gas-phase ion-pair formation e⁻ + NbMe5 → NbMe4⁺ + CH3⁻ + e⁻ by B2GP-PLYP-D3(BJ)//ωB97X-D3(BJ) (remark: not checked against measurements) -> thermodynamic threshold (T = 0 K) 8.09 eV
step from cyclo[CCCH2CH2CCCH2CH]* and O* (initial state) to cyclo[CCCH2CH2CCCHCH]* and OH* (final state) on the Ru(0001) facet by rev-vdW-DF2 -> length of the breaking C-H bond in the transition state 1.49 Å, length of the forming H-O bond in the transition state 1.17 Å, abs(ν_imag) at the TS, rigid slab 1414 cm⁻¹, Q_ads^TS (Bader, net) -1.71 e, ZPE correction to the forward barrier -0.19 eV